We ran DFT (PBEsol) on ScAsTe (P4/nmm) and found that its DOS within ~0.4 eV of E<sub>F</sub> is 0.316 states/eV per atom.

When Ge substituting for Ga in Zr<sub>2</sub>Pt<sub>2</sub>GaAl (P-6m2) (1 in 6) is calculated with r²SCAN+rVV10+SOC (remark: doubtful: it includes the strain energy of another functional's geometry), the energy of substitution is 0.16 eV.

We ran PET-OMAD-S (machine-learned potential) on Mg<sub>3</sub>PtAu<sub>2</sub>(110) surface (P4/mmm) (11.2 Å film) and found that its specific surface energy is 0.99 J m⁻².

When a neutral N monovacancy (site 4 of 6) in ScGa<sub>4</sub>AlN<sub>6</sub> (P3m1) (36-atom cell) is calculated with r2SCAN meta-GGA, the net spin magnetic moment per cell is 1 μ_B and the largest on-site spin moment is 0.159 μ_B.

When WMo<sub>2</sub>Se<sub>2</sub>Te<sub>4</sub> (P-6m2) is calculated with rVV10, the calculated largest E<sub>g</sub> near the Fermi energy is 0.541 eV and the calculated energy separation between the highest filled and lowest empty states is 0.541 eV.

When the (10-10) surface of TaMnGe (P-62m) (22.2 Å film) is calculated with HSE06 hybrid DFT (remark: doubtful: the result may owe much to the strain of another method's geometry), the magnetic moment per atom is 1.00 μB per atom.

We ran r²SCAN+D3(BJ) on Pd substituting for Pt in 1T-PtS2 (P-3m1) (5.56% Pd) and found that its lattice parameter along the a axis is 3.551 Å, its c-axis length is 5.083 Å, its average of the 6 shortest interatomic distances from the doping site is 2.393 Å and its volume change per atom is -0.174 %.

We ran PET-OMat-S (machine-learned potential) on Pt substituting for Ir in Mg5IrPd4 (P4/mmm) (1 in 4) and found that its energy of substitution is -1.08 eV.

We ran DFT (PBEsol) on a neutral Mg-on-V antisite in Mg2VO3 (C2/m) (48-atom cell) and found that its net spin magnetic moment per cell is 1 μ_B and its largest on-site spin moment is 1.985 μ_B.

We ran BLYP on a neutral Co-on-Ru antisite defect (site 2 of 2) in Ru<sub>3</sub>Rh<sub>2</sub>CoAl<sub>6</sub> (Immm) (24-atom cell, from the pure elements) (remark: doubtful: it includes the strain energy of another functional's geometry) and found that its E<sub>f</sub> is -0.04 eV.

We ran HSE06 hybrid DFT on a neutral N-on-P antisite in GaAl3N3P (Amm2) (64-atom cell, from the pure elements) (remark: doubtful: it includes the strain energy of another functional's geometry) and found that its E<sub>f</sub> is -2.90 eV.

We ran r²SCAN+D3(BJ) on a two-dimensional crystal of PdNb<sub>2</sub>S<sub>6</sub> (C2/m) (2 layers) and found that its cleavage energy is 0.46 J m⁻².

When a (100) film of SrZn2Al2 (about 8 Å thick (on the ordered crystal's own axes), with Ga for the outermost Al) is calculated with r2SCAN meta-GGA, the WF is 3.62 eV.

When a neutral Zn monovacancy in CoNiZnGe (F-43m) (32-atom cell) is calculated with r2SCAN meta-GGA (remark: doubtful), the net spin magnetic moment per cell is 10.43 μ_B.

When Hf<sub>2</sub>Ga<sub>5</sub>(100) surface (P4/mbm) (9.3 Å film) is calculated with DFT-LDA, the WF is 4.21 eV.

When a two-dimensional crystal of La<sub>2</sub>PbI<sub>2</sub> (P-3m1) (2 layers) is calculated with r²SCAN+D3(BJ), the ionization potential (IP) is 4.53 eV.

We ran r2SCAN meta-GGA on Cu<sub>4</sub>In<sub>4</sub>Se<sub>7</sub>S (Imm2) and found that its ΔH<sub>f</sub> is -0.57 eV per atom.

When Sr<sub>2</sub>HfTe<sub>4</sub>(010) surface (Pbam) (19.7 Å film) is calculated with N12-SX, the calculated band gap is 1.30 eV.

We ran HSE06 hybrid DFT on As substituting for S (site 6 of 8) in ordered Cd<sub>0.125</sub>Zn<sub>0.875</sub>S (Pm) (1 in 16) and found that its calculated energy separation between the highest filled and lowest empty states is 0.000 eV.

When Sr<sub>4</sub>Si<sub>3</sub>GeF<sub>4</sub> (Pm) is calculated with HSE06 hybrid DFT, the calculated band gap is 0.93 eV.

When Cu substituting for Co in Zr<sub>2</sub>Co<sub>6</sub>B (Fm-3m) (1 in 24) is calculated with PET-OMat-S (machine-learned potential), the energy of substitution is 0.36 eV.

We ran HSE06 hybrid DFT on V<sub>3</sub>Mo<sub>2</sub>Ru(010) surface (Cmmm) (19.2 Å film) (remark: doubtful: it includes the strain energy of another functional's geometry) and found that its specific surface energy is 3.09 J m⁻².

When Pt<sub>2</sub>NiCuAl<sub>6</sub> (Cm) is calculated with HSE06 hybrid DFT, the calculated band gap is 0.00 eV.

When RbHgBr<sub>3</sub>(001) surface (C2/m) (10.2 Å film) is calculated with DFT (PBEsol), the calculated minimum direct energy gap is 2.450 eV.

When Ga substituting for Bi in BiTaO<sub>4</sub> (Pnc2) (1 in 4) is calculated with r²SCAN+D3(BJ)-ATM, the calculated largest E<sub>g</sub> near the Fermi energy is 3.420 eV and the calculated energy separation between the highest filled and lowest empty states is 3.420 eV. Experiment gives undoped BiTaO4 (phase not stated) a band gap of 2.7 eV.

When Ga substituting for Si in Mn5Si3-type Y<sub>5</sub>Si<sub>3</sub> (1 in 12) is calculated with HSE06 hybrid DFT, the DOS within ~0.4 eV of E<sub>F</sub> is 0.427 states/eV per atom.

When the (101) surface of Rb4SSe (P4/mmm) (18.0 Å film) is calculated with MS0, the electron affinity χ is 0.79 eV.

When the (100) surface of Ag2GeS3 (Imm2) (5.7 Å film) is calculated with r2SCAN meta-GGA, the electron affinity χ is 4.37 eV.

We ran HISS on a two-dimensional crystal of ZrS<sub>2</sub> (R-3m) (5 layers) and found that its electron affinity χ is 5.25 eV.

We ran rMS-RPBEl on Pt<sub>5</sub>Pd<sub>4</sub>(010) surface (Immm) (16.5 Å film) (remark: doubtful: it includes the strain energy of another functional's geometry) and found that its specific surface energy is 2.05 J m⁻².

We ran HSEsol on a thin film exposing the (110) face of MgTiCuIn (about 11 Å thick, with Sn for the outermost In) and found that its DOS within ~0.2 eV of E<sub>F</sub> is 0.365 states/eV per atom, its spin polarization near the Fermi level is -14.61 % and its largest on-site spin moment is 1.135 μ_B.

We ran HSEsol on IrPdSi<sub>2</sub>(010) surface (Pmc2<sub>1</sub>) (12.1 Å film) (remark: doubtful) and found that its WF is 4.42 eV.